Within PET-MAD-S 1.6 (machine-learned potential), the (010) surface of SrCa2Au (Pnma) (9.9 Å film) is found to have a surface energy of 0.50 J/m2. The point defect In_{Zn} in SeZn4Zr3 (I4/mcm) (1 out of 16) was studied in HSE06, where its substitution energy equals 0.29 eV. Within HSE06, the (11-20) surface of MgLuAlO4 (R3m) (5.0 Å film) is found to have an ionization energy of 6.20 eV. Within SOGGA, the point defect Hf_{Yb} in PdTlYb (P31m) (1 out of 9) (remark: doubtful) is found to have a density of states within about 0.4 eV of the Fermi level of 0.477 states/eV per atom. Ag2Cr2O7 (P-1) was studied in r2SCAN (remark: doubtful: a label or description may not fit the structure that was computed), where its lattice constant a equals 6.791 Å, its lattice constant b equals 6.982 Å and its lattice constant c equals 7.059 Å. Within r2SCAN, the point defect V_{Hg}[0] in CdHgS4Zn2 (P-42m) (32 atoms per supercell) (remark: doubtful: the moment doesn't fit the electron count, so bands are partly filled on this k-mesh) is found to have a net spin moment of the cell of 1.622 μB and a largest spin moment on one atom of 0.189 μB. A (001)-oriented surface of CaInMg (Pnma) (8.7 Å thick) was studied in PBEsol, where its density of states within about 0.2 eV of the Fermi level equals 0.879 states/eV per atom. MgY3Sc3Se8 (R-3m) was studied in r2SCAN, where its lattice constant a equals 7.877 Å and its lattice constant c equals 19.48 Å. MoS2Se2Te2W2 (Cm) was studied in CAM-B3LYP, where its calculated band gap equals 4.17 eV. Within r²SCAN+rVV10, vanadium substituting for Ti in tetragonal O3PbTi (doped with 8.33% vanadium) (remark: doubtful: it relaxed to a cell whose proportions differ from the given one's by over 8%) is found to have a net spin moment of the cell of 1 μB and a largest spin moment on one atom of 0.743 μB. The point defect V_{S}[0] (site 1 of 2) in FeS2Tl (C2/m) (32 atoms per supercell) was studied in PBEsol+DMFT, where its largest lasting moment of a d shell in the paramagnet equals 2.728 μB and its largest instantaneous moment of a d shell equals 2.932 μB. The point defect I_{Te} in Pd5ScTe (P4/mmm) (1 out of 4) was studied in r²SCAN-L (remark: doubtful: it includes the strain energy of another functional's geometry), where its substitution energy equals 1.17 eV. Within TM, a thin film exposing the (101) face of AlHf5Pb2 (around 7 angstroms thick, outermost lead swapped out for tin) is found to have a work function of 3.76 eV. A (100)-oriented surface of GaPd2Y2 (P4/mbm) (11.2 Å thick) was studied in r2SCAN, where its mean distance to the nearest neighbour equals 2.784 Å, its distance between the film's outermost nuclei equals 9.768 Å and its shortest distance between two atoms equals 2.707 Å. Co3Fe5 (I4/mmm) was studied in PBEsol, where its energy of formation equals -0.03 eV/atom. The (11-20) surface of KBiSeTe (R3m) (8.7 Å film) was studied in r²SCAN+D4, where its electron affinity equals 2.86 eV. A neutral Mg interstitial in Ca3MgO4 (Pmmm) (32-atom cell, from the pure elements) was studied in r2SCAN (remark: doubtful), where its defect formation energy equals 5.37 eV. Within r2SCAN, As substituting for Sb in Ga4P3Sb (Amm2) (1 in 4) is found to have a substitution energy of -0.98 eV. Within HSE06, a thin film exposing the (101) face of Ag2InSr2 (thickness ≈ 9 Å, indices referred to the ordered cell, Na substituted for the outermost Sr) is found to have a work function of 2.85 eV. The point defect Vac_{V}[0] in C2Ti2V (C2/m) (30 atoms per supercell) was studied in r2SCAN, where its mean outward shift of the defect site's first shell of neighbours equals 0.051 Å and its largest shift of a host atom equals 0.107 Å. Hf6VAs2 (P-62m) was studied in HISS, where its density of states within about 0.2 eV of the Fermi level equals 0.557 states/eV per atom. Within PBEsol, Al substituting for Si (site 1 of 3) in ZrTi2Pt3Si3 (P3m1) (1 in 12) is found to have a substitution energy of 0.79 eV. BrClLi4O (Cmcm) was studied in MACE-MPA-0 (machine-learned potential), where its shear modulus (Hill average) equals 14.99 GPa, its Young's modulus (Hill average) equals 40.01 GPa, its highest zone-centre vibration of the computed cell equals 577.4 cm⁻¹, its energy of mixing from Li4OBr2 and Li4OCl2 in the I4/mmm structure equals 3.170 meV/atom, its Poisson's ratio (Hill average) equals 0.334 and its longitudinal speed of sound in a polycrystal equals 4.841 km/s. Within r2SCAN, AlPd2SbTi2 (I-42d) is found to have a lattice constant a of 6.078 Å, a lattice constant c of 12.15 Å, a density of 6.769 g/cm³, a mean distance to the nearest neighbour of 2.581 Å and a shortest distance between two atoms of 2.555 Å.